[r2SCAN+rVV10] tetragonal CdCuO2 (I-42d): total magnetic moment per atom = 0.3 μB/atom
[r2SCAN+rVV10] Fe3Cu3Sb2As (P-6) (remark: not the ground state): total magnetic moment per atom = 1.0 μB/atom
[r2SCAN+rVV10] orthorhombic Rh2CuNi3 (Cmmm): total magnetic moment per atom = 0.7 μB/atom
[PBEsol+SOC] D019 WCo3 (P63/mmc): total magnetic moment per atom = 0.2 μB/atom
[optB86b-vdW+SOC] ZrIrCoAl (F-43m): total magnetic moment per atom = 0.2 μB/atom
[r2SCAN+SOC] cubic Co2Si (Fm-3m), (001) in-plane biaxial strain of -2%: total magnetic moment per atom = 0.3 μB/atom
[LDA] VSCl (C2/m): total magnetic moment per atom = 0.0 μB/atom
[r²SCAN] tetragonal GdTaSbO (P4/nmm): total magnetic moment per atom = 1.7 μB/atom
[BLYP] tetragonal ScTiCo4Al2 (P4/mmm): total magnetic moment per atom = 0.1 μB/atom
[SCAN] trigonal LiRuF6 (P312): total magnetic moment per atom = 0.4 μB/atom
[r²SCAN] tetragonal Ca4Pt2FeNiN2 (I4/mmm), (001) in-plane biaxial strain of -0.8%: total magnetic moment per atom = 0.2 μB/atom
[r²SCAN] orthorhombic CoNiAgIr (Pmm2), +0.5% [010] uniaxial strain: total magnetic moment per atom = 0.9 μB/atom
[r²SCAN] rhombohedral Ca2Rh3Li (R-3m): total magnetic moment per atom = 0.2 μB/atom
[r²SCAN] rhombohedral MnS2 (R-3m), (0001) in-plane biaxial strain of +3.6%: total magnetic moment per atom = 1.0 μB/atom
[optB86b-vdW] MnRh2Si (Fm-3m): total magnetic moment per atom = 1.2 μB/atom
[GGA-PBEsol] cubic NbFe4Au (F-43m), in the ZrFe4Au lattice: total magnetic moment per atom = 1.1 μB/atom